When monoclinic C4H7BrINO2 (#9) is calculated with HSE06 hybrid DFT, the avg. 1NN shell distance (O site) is 1.335 Å.
When monoclinic CaBiO2Br (#12) is calculated with r2SCAN meta-GGA, the avg. 1NN shell distance (O site) is 2.478 Å.